Computed values

| formula | space group | case | method | remark | formation energy E_f [eV] |
|---|---|---|---|---|---|
| Ga4 Ir2 Sc1 | R-3m | Ir_Ga[0] (10-fold site), 49-atom cell, from the pure elements | hybrid DFT (HSE06) | doubtful: it includes the strain energy of another functional's geometry | 0.9 |